Calculated properties

[r2SCAN meta-GGA] Zr2Nb5C2 in P4/nmm: atomic volume = 16.0 Å³ per atom